First-principles data

NiPt in R-3m, on the lattice of RuPt / SevenNet-l3i5 (machine-learned potential) (remark: without LO-TO splitting) / highest optical phonon frequency at Γ: 260 cm^-1
V5Si in Cmmm / HSE12s (remark: without LO-TO splitting) / highest optical phonon frequency at Γ: 428 cm^-1
Rb2TeBr4I2 in C2/m / PET-OMAD-S+D3(BJ) (machine-learned potential) (remark: without LO-TO splitting) / highest optical phonon frequency at Γ: 199 cm^-1
YZrIr2Al in I-4m2 / DFT (PBEsol) (remark: without LO-TO splitting) / highest optical phonon frequency at Γ: 340 cm^-1